{"formula": "HfRh/Ge(100) Schottky contact", "xc": "r2SCAN", "interface energy [J/m²]": 0.49}